At the PBEsol level, ordered IrNiGe0.5Si1.5 [Pm] shows a lattice parameter a of 5.226 angstrom, a lattice constant b of 3.461 angstrom, a lattice parameter c of 5.980 angstrom, a calculated density of 10.11 g/cm³, an average nearest-neighbor distance of 2.349 angstrom and a conventional unit-cell parameter β of 90.02 °.

According to PBE, ilmenite NaSbO3 (remark: doubtful) has a harmonic mean of the directional hole effective masses of 4.312 m_e.

According to vdW-DF-cx, Ca1 O6 Pb1 Ti2 [P4/mmm] has a calculated bandgap of 1.92 eV.

At the MACE-MPA-0 (machine-learned potential) level, Lu1 O7 Sc1 Si2 [C2] (+1.5% equibiaxial strain in (001)) shows an energy relative to the unstrained structure of 3.903 meV per atom and a mean in-plane stress σ_∥ (positive = tensile) of 3.367 GPa.